compound  space group  case  method  remark  result
rupture of the Si–N linkage upon H₂PO₄⁻ attack on SiF₃–NHSiH₃ (a molecular model of silicon nitride) in aqueous media  -  3 further explicit waters, etchant at 1 mol/L, associative path  ωB97M-V/C-PCM//B3LYP-D4  this method missed its lab check; ωB97M-V's Si-N barriers are far below those from measured etch rates  Gibbs energy barrier at 25 °C (largest rise from the reactants or any minimum reached first) 48.7 kJ/mol; log10 of the Eyring rate per bond in s⁻¹ (25 °C, 1 mol/L of etchant) 4.3
amorphous InGaZnO4 of low density (4.75 g/cm³)  -  Zn atom (neighbours O at 1.81, 1.91 and 2.06 Å; nearest metal In at 2.82 Å; 4.38 Å from the defect) at an O vacancy holding one H (charge 0; as H on metal; the missing O was bonded to 2 In, 1 Ga and 1 Zn; nearest metals Zn at 2.0 Å, Ga at 2.2 Å, In at 2.6 Å, In at 2.9 Å and Ga at 3.2 Å)  HSE06 on r2SCAN geometries  not checked against measurements; a learned potential made the glass; the isotropic part lacks core polarization; this form is never the stable one in HSE06  isotropic ⁶⁷Zn hyperfine coupling 13.0 MHz; principal ⁶⁷Zn hyperfine value (smallest in size) 12.4 MHz; principal ⁶⁷Zn hyperfine value (middle in size) 12.7 MHz; principal ⁶⁷Zn hyperfine value (largest in size) 13.9 MHz
tetragonal P42/nmc phase of Hf₀.₅Zr₀.₅O₂ with Sn on 6.25% of the cation sublattice and charge-uncompensated vacancies on 3.12% of the O sublattice  -  stress-free, one quasi-random Hf15Zr15Sn2O62 cell  DFT-HSE06  not checked against measurements; the tetragonal cell is distorted, and is tetragonal only on average  calculated band gap (counting any defect levels) 3.91 eV
Si(100)-(2×1) with the dangling bond of every dimer atom saturated by one Cl  -  Ga atom (in C2H6Ga; bonded to 2 C, and to Cl of the surface) of reacted GaMe3 (split into C2H6ClGa (with Cl from the slab, with no bond to the surface) and CH3 (on Si)), coverage 0.85 per nm²  HSE06 ΔSCF on r2SCAN+rVV10 geometries  not checked against measurements; other products may be lower  core-level Ga 2p3/2 binding-energy shift (relative to Ga bonded to 3 C in gaseous GaMe3) 0.09 eV
gas-phase reaction Al(N(CH3)2)2(CH3) → Al(N(CH3)2)(CH3N)(CH3) + CH3  -  -  PBE0-D3(BJ)  not checked against measurements  reaction enthalpy at 298 K 350.1 kJ/mol; reaction entropy at 298 K and 1 bar 191 J/(mol K)
orthorhombic molybdenum hemicarbide  #60  Alᵢ migration, axes a < c < b  DFT-r2SCAN  not checked against measurements  migration barrier (along [001]) 1.02 eV; migration barrier (in all three dimensions) 1.66 eV; solution energy at the highest saddle (against bulk Al) 5.50 eV
unimolecular decomposition of SnH₃(OH)(g) to SnH₂(OH)(g) and H(g)  -  -  B2GP-PLYP-D3(BJ)//ωB97X-D3(BJ)  not checked against measurements  bond dissociation energy at 0 K 3.07 eV
W (110), bare  -  (tert-butylimido)tris(dimethylamido)tantalum adsorbed, 1.13 nm² cell, gas at 10 Pa  transition-state theory on rev-vdW-DF2//r2SCAN+rVV10  this method missed its lab check on desorption  log10 of the equilibrium fractional coverage by the intact molecule, ignoring reactions (250 °C) 0.0
Ruddlesden-Popper Sr2TiO4 with 2 La for Sr and 2 Na for Sr in 4 formula units  -  lowest arrangement found, stress-free, space group Cmm2, the ideal Ruddlesden-Popper cell's axes a ≤ b, single domain at 0 K and fixed strain  DFT (LDA)  the same calculation in r2SCAN+rVV10 missed its lab check  mean static permittivity 34.9; static permittivity along a 44.6; static permittivity along b 43.3; static permittivity along c 16.9
splitting of Si(OSiH₃)(CH₃)₂–OSiH₃ (a cluster mimicking low-k organosilica) at the Si–O bond by HF and H₃O⁺ acting together in water  -  3 further explicit waters, etchant at 1 mol/L, its parts already together, direct path with no adduct  r2SCAN-D4/SMD//B3LYP-D4  this method missed its lab check; the change with temperature is unreliable  log10 of the Eyring rate per bond in s⁻¹ (80 °C, 1 mol/L of preassociated etchant) -0.2
HfZrO4  Pc  vacancy of O, on the O site with 2 Hf + 2 Zr neighbours at a mean 2.19 Å, net spin 1 μB at charge +1 and 0 μB at charge 0, in a metastable form at charge +1  HISS  -  mass-weighted displacement ΔQ between the charge states (+1/0) 2.80 amu^½ Å; largest displacement of an atom between the charge states (+1/0) 0.11 Å
gaseous SnH(SiH3)  -  name: hydrido(silyl)tin  ωB97M-V//ωB97X-D3(BJ)  -  Sn 5p share of the extra electron's orbital in the relaxed anion 93 %; H 1s share of the extra electron's orbital in the relaxed anion 4 %; root-mean-square radius of the extra electron's orbital in the relaxed anion 2.1 Å
reaction TaCl₅(C₂H₄)⁺(g, rearranged) → TaCl₄(C₂H₄)⁺(g) + Cl(g)  -  -  ωB97M-V//ωB97X-D3(BJ)  not checked against measurements  dissociation energy at 0 K 1.25 eV
gas-phase dissociative electron attachment e⁻ + ZnMe(CH2Ph) → ZnMe⁻ + CH2Ph  -  -  ωB97M-V//ωB97X-D3(BJ)  not checked against measurements  thermochemical threshold energy at 0 K 1.82 eV
Ru(0001) substrate with a pseudomorphic Rh coating  -  -  RPBE  the same calculation in r2SCAN+rVV10 missed its lab check on wetting  energy per atom to add monolayer 1 from the unstrained bulk metal (negative if it wets) -0.30 eV; energy per atom to add monolayer 2 from the unstrained bulk metal 0.05 eV; energy per atom to add monolayer 3 from the unstrained bulk metal 0.04 eV; change in surface energy from the first monolayer, against the bulk metal -0.75 J/m²; binding energy per atom of the first monolayer against free atoms (positive if bound) 5.29 eV; energy per atom to bury the first monolayer under the substrate's top layer 0.44 eV
the reaction CH3C(O)2CHC(CH3)O* → acac* + O* on Rh(111)  -  acac: acetylacetonate  optB88-vdW//rev-vdW-DF2  the same calculation in rev-vdW-DF2 missed its lab check  activation barrier from the adsorbed reactant 0.16 eV